Computed values

[transition-state theory on rev-vdW-DF2//r2SCAN+rVV10] hydroxylated monoclinic HfO2(-111) surface with 2.3 terminal and 2.3 bridging OH groups per nm², reaction [C6H6N]* + Hf(NMe2)4 → NMe2* + [C6H6N]Hf(NMe2)3 (Hf(NMe2)4 = tetrakis(dimethylamido)hafnium) at a full inhibitor layer of aniline (bound by aniline + OH* → C6H6N* + H2O; 4.6 per nm²), supercell area 1.31 nm², p_gas = 10 Pa (remark: not checked against measurements; from a constrained structure, not a true saddle; with estimated vibrations): Arrhenius activation energy of the surface reaction starting from the adsorbed state at 250 °C = 7.93 eV, log10 of the rate constant from the adsorbed state in s⁻¹ at 250 °C = -69.9, log10 of the fraction of impinging molecules that react at 250 °C = -84.8
[transition-state theory on ωB97M-V//r2SCAN+rVV10] a-SiO2 with an OH site density of 4.1 sites/nm², reaction O-H* + Mn(iPr-amd)2 → O-Mn(iPr-amd)* + HiPr-amd (Mn(iPr-amd)2 = bis(N,N'-diisopropylacetamidinato)manganese) at a full inhibitor layer of (dimethylamino)trimethylsilane (bound by SiMe3(NMe2) + H* → SiC3H9* + C2H7N; 2.8 per nm²), less one molecule per cell,, supercell area 1.45 nm², p_gas = 10 Pa (remark: not checked against measurements; crowded by its periodic images; one patch of a glass that a learned potential made; the slab has a lower form; with estimated vibrations): Arrhenius activation energy of the surface reaction starting from the adsorbed state at 250 °C = 0.43 eV, log10 of the rate constant from the adsorbed state in s⁻¹ at 250 °C = 6.1
[transition-state theory on r2SCAN+rVV10] bare (100) face of TiN, reaction Ir(acac)3 → IrC5H7O2* + C5H7O2* + C5H7O2* (in which further bonds part too; Ir(acac)3 = tris(acetylacetonato)iridium), supercell area 1.78 nm², p_gas = 10 Pa (remark: this method missed its lab check on sticking probabilities; a structure isn't fully relaxed; the adsorbed molecule has a nearly broken bond): Arrhenius activation energy of the surface reaction starting from the adsorbed state at 250 °C = 0.28 eV, log10 of the forward prefactor in s⁻¹ at 250 °C, with the adsorbed state as the initial state = 14.0, log10 of the rate constant from the adsorbed state in s⁻¹ at 250 °C = 11.3
[transition-state theory on r2SCAN+rVV10] clean Cu(111), reaction [C4H9S]* + CoCp(CO)2 → [C4H9S]Co(C5H5)(CO)* + CO (CoCp(CO)2 = dicarbonyl(cyclopentadienyl)cobalt) at a full inhibitor layer of butanethiol (bound by BuSH → C4H9S* + ½ H2; 6.1 per nm²), less one molecule per cell,, supercell area 1.48 nm², p_gas = 10 Pa (remark: not checked against measurements; the top may be a constrained point on the way into the layer; with estimated vibrations): Arrhenius activation energy of the surface reaction starting from the adsorbed state at 250 °C = 1.93 eV, log10 of the forward prefactor in s⁻¹ at 250 °C, with the adsorbed state as the initial state = 12.6, log10 of the rate constant from the adsorbed state in s⁻¹ at 250 °C = -6.1, log10 of the back-reaction rate constant in s⁻¹ at 250 °C = 7.6, log10 of the fraction of impinging molecules that react at 250 °C = -19.5